Computed values

With DFT-HSE06, we obtain for InAlTe3 (space group Cc) a ΔE_f of -0.51 eV per atom.
Calculations on ZnIn2SnP4 (space group I-4, tetragonal) with r²SCAN+rVV10 yield a ΔE_f of -0.31 eV per atom.
With DFT-r2SCAN, we obtain for MgNiIr (space group P4322, tetragonal) a ΔE_f of -0.30 eV per atom.
Calculations on LuYGa6 (space group P63/mmc, hexagonal) with DFT-r2SCAN yield a ΔE_f of -0.52 eV per atom.
With DFT-r2SCAN, we obtain for Ca4ZnFe3Si8O24 (space group P2, monoclinic) a ΔE_f of -2.82 eV per atom.
Calculations on Pr2BiN (space group P4/nmm, tetragonal) with r²SCAN+rVV10 yield a ΔE_f of -1.39 eV per atom.
With DFT-r2SCAN, we obtain for Cu2InGaO4 (space group P-3m1, trigonal) a ΔE_f of -1.36 eV per atom.
With DFT-PBEsol, we obtain for TaCo3Ga2 (space group P-3m1, trigonal) a ΔE_f of -0.35 eV per atom.
Calculations on RbGe (space group I41/acd, tetragonal) with DFT-r2SCAN yield a ΔE_f of -0.27 eV per atom.
Calculations on bowieite (Rh2S3) (spin polarisation off) with DFT-r2SCAN yield a ΔE_f of -0.63 eV per atom. As measured, Rh2S3 (Pbcn) has a formation enthalpy of -262.47 kJ/mol (298 K).
With DFT-r2SCAN, we obtain for LaY2Ge4 (space group Immm, orthorhombic) a ΔE_f of -0.87 eV per atom.
Calculations on Ni3Ga7 (space group Im-3m, cubic) with DFT-r2SCAN yield a ΔE_f of -0.31 eV per atom.
Calculations on La2Cu2Sn (space group Cmmm, orthorhombic) with DFT-r2SCAN yield a ΔE_f of -0.47 eV per atom.
Calculations on In4Sb3Se (space group I4/mmm, tetragonal) with r²SCAN+rVV10 yield a ΔE_f of -0.21 eV per atom.
With DFT-r2SCAN, we obtain for LaCuO2 (space group P3m1, trigonal) a ΔE_f of -2.21 eV per atom.
With DFT-r2SCAN, we obtain for Th2N2Se (space group P-3m1, trigonal) a ΔE_f of -2.20 eV per atom.